First-principles data

| Crystal | Space group | expt. | Functional | Result |
|---|---|---|---|---|
| titanium monoboride | No. 141 | TiB (Pnma): Debye temperature = 662 K (calorimetric, traces of TiB2, low-temperature specific heat) | PET-OMat-S (machine-learned potential) | stiffness matrix element C44 172.5 GPa; ν$_{H}$ 0.169; longitudinal sound velocity v$_{l}$ (polycrystalline) 9.521 km s⁻¹; polycrystalline transverse sound velocity 6.008 km s⁻¹; Θ$_{D}$ (elastic) 895.4 K |
| TaV$_{8}$Mo | No. 12 | - | HISS | density of states within about 0.2 eV of the Fermi energy 0.970 states/eV per atom |